D022 TaGa<sub>3</sub>, +2.4% biaxial strain in the (001) plane, other dimensions held by GGA-PBEsol (remark: doubtful) -> ⟨v<sub>F</sub>⟩ 3.692 10⁵ m/s
HfRh3 (space group Pm-3m), -1.2% biaxial strain in the (001) plane by GGA-PBEsol -> crystallographic density D<sub>x</sub> 13.86 g/cc, mean nearest-neighbour (NN) spacing 2.721 Å, shortest Rh nearest-neighbour distance 2.721 Å, first-shell Rh bond distance (max.) 2.755 Å, strain perpendicular to the (001) plane 1.245 %